First-principles data

N4NbZr3 (Cmmm, No. 65); DFT-PBE; average volume per atom: 11.8 Å³ per atom